Within ωB97X-D3(BJ), gaseous CMe2 (name: dimethylcarbon) (remark: a ground state's spin is unsure) is found to have a Hirshfeld charge at the C center of -0.11 e and a Hirshfeld partial charge on each Me ligand of 0.05 e.
Within r2SCAN+rVV10, single K atom on unsupported 1H-phase MoTe2 monolayer with one substitutional O at an upper-face Te site (at the site where it settles coming from above) (remark: this method missed its lab check) is found to have a z coordinate relative to the sheet's mid-plane of 3.60 Å.
Within unimolecular rate theory on r2SCAN-D4//PBE0-D3(BJ), gaseous MoBr3 (10 Pa in 100 Pa of N2) (remark: the same calculation in ωB97M-V missed its lab check on main-group rates) is found to have a log10 of an upper bound on the summed rates of all one-step unimolecular decomposition channels in s⁻¹ at 100 °C of -32.0, a log10 of an upper bound on the summed rates of all one-step unimolecular decomposition channels in s⁻¹ at 200 °C of -22.6, a log10 of an upper bound on the summed rates of all one-step unimolecular decomposition channels in s⁻¹ at 300 °C of -16.6 and a log10 of an upper bound on the summed rates of all one-step unimolecular decomposition channels in s⁻¹ at 400 °C of -12.4.
Within r2SCAN, the vacancy–C complex (Va_O–C_O) in ferroelectric orthorhombic hafnium(IV) oxide (most stable configuration on the diffusion path) (remark: a rival form or path lies close; not checked against measurements) is found to have a lowest eigenvalue of the elastic dipole tensor in charge state -2, with the Fermi level at the VBM (positive for lattice expansion) of 4.5 eV, an intermediate principal value of the elastic dipole tensor (positive = expansive) for charge state -2, Fermi level at the VBM of 7.2 eV and a largest principal value of the elastic dipole tensor in charge state -2 with the Fermi level at the VBM (positive for lattice expansion) of 13.5 eV.